DFT results

Mo(110)-(2×1) with 0.5 ML of O in threefold hollow sites, Mo atom (in Cl4Mo; bonded to 4 Cl, and to 2 O of the surface) of reacted MoCl5 (split into Cl4Mo (on Mo and O) and Cl (on Mo)), adsorption density 0.89 nm⁻²; r2SCAN ΔSCF on r2SCAN+rVV10 geometries (remark: not checked against measurements; other products may be lower; about the mean of a spin-split line; less sure for a transition metal in a compound); vacuum-referenced Mo 3d5/2 binding-energy shift from Mo bonded to 6 C in gas-phase molybdenum hexacarbonyl (using the adsorbate-free surface's work function): -1.02 eV; initial-state part of the Mo 3d5/2 shift (relative to Mo bonded to 6 C in gaseous hexacarbonylmolybdenum, after adding the adsorbate-free surface's work function): 1.88 eV; final-state (screening) part of the Mo 3d5/2 shift (relative to Mo bonded to 6 C in gaseous hexacarbonylmolybdenum, after adding the adsorbate-free surface's work function): -2.90 eV